DFT results

DFT (LDA) run on anatase-based superlattice with TiO₂ and SnO₂ layers parallel to the (100) plane, 2 and 2 cation planes in turn, stress-free, space group Pmna, the ideal anatase cell's axes, single domain at 0 K and fixed strain (remark: the same calculation in r2SCAN+rVV10 missed its lab check) finished: cross-plane relative permittivity εr between applied fields of ±1 MV/cm = 17.5, out-of-plane polarisation induced by a field of 1 MV/cm = 1.46 μC cm⁻², out-of-plane ESD at 1 MV/cm = 0.73 J/cm³
DD-RSH-CAM run on zinc-blende ZnS in F-43m, Pd on Zn's site (remark: less sure for a partly filled d or f shell) finished: ε(0/1+) − Ev = 0.73 eV, donor ionization energy (0/1+) = 3.36 eV, acceptor ionization energy (1-/0) = 2.08 eV, Ec − ε(1-/0) = 2.01 eV, ε(2-/1-) − Ev = 3.79 eV, Ec − ε(2-/1-) = 0.30 eV
harmonic transition-state theory on RPBE//rev-vdW-DF2 run on reaction Cu(hfac)2* → Cu(CF3C(O)CC(CF3)O)(hfac)* + H* on Al-terminated θ-CuAl2(001) precovered with 1.6 CH3CH(CH2)CH3 per nm², 1.83 nm² cell, hfac: hexafluoroacetylacetonate (remark: the surface itself rearranges; an adsorbed state may be short-lived; it may split as it lands; the layer has a lower arrangement that the search missed; the layer rearranges into a lower form than its reference; may be too fast, as any rise to the separated fragments isn't counted) finished: log10(k1/s⁻¹), forward step, T = 200 °C = -9.6, log10(k1/s⁻¹), forward step, T = 300 °C = -5.7, log10(k1/s⁻¹), forward step, T = 400 °C = -2.9
r2SCAN+rVV10 run on ferroelectric Pca2_1 ZrO₂(001) film sandwiched between Mo(110) electrodes under short-circuit conditions, 8 cation planes thick, bcc Mo strained to fit the film, abrupt single-domain model, polarization counted from cubic fluorite, with 1 O added for each outermost cation at its top interface, polarized away from the top interface, planes counted from the interface that the polarization points away from (remark: not checked against measurements) finished: out-of-plane polar cation–anion displacement δz in cation plane 1 = 0.30 angstrom, out-of-plane polar cation–anion displacement δz in cation plane 2 = 0.26 angstrom, out-of-plane polar cation–anion displacement δz in cation plane 3 = 0.27 angstrom, out-of-plane polar cation–anion displacement δz in cation plane 4 = 0.27 angstrom, out-of-plane polar cation–anion displacement δz in cation plane 5 = 0.28 angstrom, out-of-plane polar cation–anion displacement δz in cation plane 6 = 0.28 angstrom
HSE06 ΔSCF on r2SCAN+rVV10 geometries run on (0001) face of beta-Si₃N₄ bearing 6.0 NH₂ and 6.0 NH species per square nanometre, surface N atom (bonded to Si, and to W of the adsorbate; accepting an H bond from N; level with the adsorbate-free surface's top heavy atom) beside the adsorbed product of the step N-WCl4* + N2H4 → N-WCl3(NHNH2)* + HCl (earlier: WCl5 binds at N-H and loses Cl as HCl), coverage 0.67 per nm² (remark: its lab check passed, but had no case like this; the product may have lower forms) finished: EB(N 1s) (adsorbate-free surface E_vac = 0, calibrated to one experimental line) = 400.54 eV, N 1s core-level shift with respect to the substrate line = 0.11 eV
hybrid DFT (HSE06) run on ordered In₀.₂₅Al₀.₇₅As in P4̄3m, No. 215, Clᵢ defect, an ordered alloy, with the pure elements as reservoirs (remark: a lower state may be missing; not checked against measurements) finished: defect formation energy with EF halfway between the VBM and CBM = 1.35 eV, most stable charge state with the Fermi level at midgap = -1 e, defect formation energy of the +1 charge state for EF at the valence band edge = 0.53 eV, defect formation energy of the -1 charge state for EF at the valence band edge = 2.42 eV
DFT (r2SCAN) run on (103)[010] symmetric tilt grain boundary in C11b MoSi2, pulled along its normal at 0 K with the lateral lattice held, 36-site bicrystal 3.2 Å across at its narrowest with boundaries 12 Å apart, 450 eV cutoff, strain counted from the clean bicrystal's length, tension positive finished: σn at ε = 0% = -0.1 GPa, σn at ε = 3% = 12.7 GPa, σn at ε = 6% = 22.3 GPa, σn at ε = 9% = 28.3 GPa, σn at ε = 12% = 32.2 GPa, σn at ε = 13.5% = 33.6 GPa
ωB97M-V/C-PCM//B3LYP-D4 run on aqueous Zr(OH)₃-OZr(OH)₃ + H₃PO₄ reaction (Zr–O cleavage, ZrO₂ cluster model), no further explicit waters, etchant at 1 mol/L, a path on which the metal first binds the new group (remark: this method missed its lab check; the metal has fewer neighbors than in many solids, so may react far more easily than its film; the metal may hold too few waters; ωB97M-V's barriers on metals are below measured ones; forms with a further bridge, which can be much lower, were left out) finished: effective activation Gibbs energy at 25 °C (maximum rise above the lowest preceding minimum, reactants and off-path minima included) = 78.6 kJ/mol, lg(k/s⁻¹) per bond from Eyring theory at 25 °C and c(etchant) = 1 mol/L = -1.0
DFT (r2SCAN) run on polar orthorhombic (Pca21) HfO2 with Sn on 6.25% of the cation sites, (001) film at 0% biaxial strain, one quasi-random Hf30Sn2O64 cell, single domain, axis 1 the long one and 3 along the polarization as counted from fluorite (remark: not checked against measurements) finished: stiffness tensor element c44 = 96 GPa, stiffness tensor element c55 = 84 GPa, stiffness tensor element c66 = 132 GPa
LDA on r2SCAN+rVV10 geometries run on slab model of the tetragonal ZrO₂ (101) surface (P42/nmc, free-standing, 6 cation layers), indexed on a 3.6 × 3.6 × 5.2 Å cell, 1×2 cell, bare, doped with 2 Al for Zr and 1 O vacancy per 91 Å² cell, dopants in the second cation layer (remark: the same calculation in r2SCAN+rVV10 missed its lab check; includes a move of the O vacancy to the surface) finished: segregation energy E_seg relative to the slab centre (negative = favourable) = -0.479 eV per Al
RPBE on r2SCAN geometries run on TaB2 in P6/mmm, interstitial Fe (remark: not checked against measurements; it pushes an atom of B off its site) finished: solution energy of Fe relative to bulk Fe = 4.23 eV
RPBE ΔSCF on r2SCAN+rVV10 geometries run on adsorbate-free cubic-phase TaN(100) with structural distortion, C atom (bonded to 3 H and C; one of 2 alike) of intact adsorbed ZnEt2, coverage 0.65 per nm² (remark: not checked against measurements; the thin slab distorts; the surface is metastable, as it has a lower form; the slab is probably too thin, so it may be 0.4 eV off) finished: ΔBE (C 1s, adsorbate-free surface WF added) vs. C bonded to 3 H and C in DEZn gas = -1.66 eV
r2SCAN+rVV10 run on one Zr atom on free-standing 1L 1H-MoS₂ with a 21.8°-misoriented 5-7 tilt boundary with Mo-Mo bonds, at the transition state for passing through finished: ΔE_def(sheet) = 4.19 eV
r2SCAN-D4//ωB97X-D3(BJ) run on the gas-phase ligand exchange NbF5 + GeH4 → NbHF4 + GeH3F (remark: not checked against measurements; the saddle lies below the separated products) finished: H(TS) − H(separated reactants) at 298 K on the singlet (S = 0) surface = 100.5 kJ/mol
DFT (r2SCAN) run on MoP in P6̄m2, No. 187, W_Mo defect (remark: not checked against measurements) finished: defect formation energy of dissolved W, chemical potentials fixed by bulk W and bulk Mo = 0.53 eV
rev-vdW-DF2 with HSE06 band edges run on cubic O₃SrTi in Pm3̄m, No. 221, Sc_Sr defect, with the pure elements as reservoirs (remark: not checked against measurements) finished: defect formation energy with EF halfway between the VBM and CBM = -0.69 eV, most stable charge state with the Fermi level at midgap = 1 e
HSE06 ΔSCF on r2SCAN+rVV10 geometries run on amine-functionalized monoclinic HfO₂(001) bearing 3.8 bridging NH₂ and 3.8 bridging OH groups per square nanometer, surface Hf atom (bonded to 5 O and N, and to C of the adsorbate; 1.3 Å below the adsorbate-free surface's top heavy atom) beside intact adsorbed CO, coverage 0.95 per nm² (remark: its lab check passed, but had no case like this; the surface is metastable, as it has a lower form; less sure for a transition metal in a compound) finished: Hf 4f7/2 core-level shift with respect to the substrate line = -0.18 eV
DFT (r2SCAN) run on baddeleyite (O₂Zr), Se_O defect, on the O site with 3 Zr neighbours at a mean 2.09 Å, net spin 0 μB at charge 0 and 1 μB at charge -1 (remark: one charge would lose its carrier to a band; the host also self-traps holes; such values missed their lab check) finished: emission linewidth at 0 K for hole capture by the -1 charge state = 0.48 eV
r2SCAN+rVV10 run on glassy GeS₂, reaction S-S + H2 → S-H + H-S of one molecule with one S-S bond, at one 2.06 Å bond picked for a low transition state, for a low product and as typical, with the attacked S bonded to 1 S and 1 Ge, and the leaving S to 1 S and 1 Ge at an angle of 101° to the bond, in the product (remark: a learned potential made the glass) finished: QTAIM charge of the attacked S center = -0.33 e, Bader charge q(S) of the leaving atom = -0.31 e, net atomic charge of the molecule's attacking H from Bader analysis = 0.01 e, Bader charge of the transferred hydrogen = 0.00 e
harmonic transition-state theory on RPBE//rev-vdW-DF2 run on dissociation of adsorbed Ir(hfac)(CO)₂ into adsorbed Ir(hfac)(CO) and adsorbed CO on Ir(111) carrying 7.4 preadsorbed Si atoms per nm², 1.61 nm² cell, hfac: hexafluoroacetylacetonate (remark: the barrier may be too high, as the path starts above the reactants' lowest state; may be too fast, as any rise to the separated fragments isn't counted) finished: reactive sticking coefficient at 300 °C (log10) = -7.8
HSE06 (partly with r2SCAN force constants) + T-matrix and Boltzmann transport run on wurtzite GaN in P63mc, interstitial Al, charge +1, no free-carrier scattering, 1e20 defects/cm³ (remark: the same calculation in r2SCAN missed its lab check on dopants that give free carriers; the defect's scattering is probably a little low; rough, as an atom is too loosely held to be harmonic) finished: mean phonon scattering rate at 1 THz due solely to defect-induced IFC changes = 0.33 ns⁻¹, mean phonon scattering rate at 1.5 THz due solely to defect-induced IFC changes = 9.9 ns⁻¹, mean phonon scattering rate at 2 THz due solely to defect-induced IFC changes = 140 ns⁻¹, mean phonon scattering rate at 3 THz due solely to defect-induced IFC changes = 16 ns⁻¹, mean phonon scattering rate at 4 THz due solely to defect-induced IFC changes = 58 ns⁻¹, mean phonon scattering rate at 6 THz due solely to defect-induced IFC changes = 100 ns⁻¹
TASK run on an O vacancy near the interface of SiO2 on the polar faces of 4H-SiC (model 3), 2.7 Å into the amorphous SiO2 from interface 1, the Si face, (0001), of 4H-SiC against SiO2, at a site bonded to 2 Si (remark: one site in one model; shallow levels aren't counted) finished: equilibrium charge state for EF = E_VBM of 4H-SiC = 2 e, defect charge state with the Fermi level at the conduction band edge of 4H-SiC = 0.00 e
PBEsol on r2SCAN geometries run on substitutional tin on an zirconium site in a-ZrB₂, mean over sites (remark: not checked against measurements; a learned potential made the glass) finished: E_sub (vs. bulk Sn and bulk Zr) = 3.46 eV
DFT (r2SCAN) run on amorphous oxide with a metal composition of In:Ga:Zn = 1:1:4, O atom (bonded to 4 Zn; 3.12 Å from the defect) at interstitial H (charge -1; as a hydroxyl; nearest metals Zn at 2.5 Å, Zn at 2.7 Å, Zn at 2.8 Å, Zn at 2.8 Å and Ga at 3.0 Å) (remark: not checked against measurements; a learned potential made the glass; metals trap two of the electrons, and in HSE06 such forms are almost never as stable as charge +1; without the cell's charged background, about 0.2 eV higher per unit of positive charge; with the core hole its sign may differ) finished: initial-state O 1s core-level shift (CLS) from the mean O binding energy in the defect-free film = 0.19 eV, initial-state O 1s core-level binding energy shift relative to the same atom in the defect-free structure = -0.02 eV